DFT results

Q: What does r2SCAN+rVV10 give for MnFe8Pt2Pd [Amm2] (remark: not the ground state)?
A: The net magnetization is 2.4 μB/atom.